Calculated properties

We ran CCSD(T)//ωB97X-D3(BJ) on the gas-phase dissociation GeCl3(SMe) → GeCl3 + SMe (remark: not checked against measurements) and found that its bond dissociation energy at 0 K is 3.13 eV. When the gas-phase dissociation MnCp(CO)(PF3) → Mn(CO)(PF3) + Cp is calculated with B2GP-PLYP-D3(BJ)//ωB97X-D3(BJ) (remark: not checked against measurements; a ground state's spin is unsure; spin-contaminated), the bond dissociation energy at 0 K is 4.05 eV. We ran B2GP-PLYP-D3(BJ)//ωB97X-D3(BJ) on the gas-phase dissociation Pt(CO)3(SMe2) → Pt(CO)3 + Me2S (remark: not checked against measurements) and found that its bond dissociation energy at 0 K is 0.64 eV. We ran r2SCAN-D4//ωB97X-D3(BJ) on the gas-phase dissociation Te(NH2)(NEt2) → Te(NH2) + NEt2 (remark: not checked against measurements) and found that its bond dissociation energy at 0 K is 1.57 eV.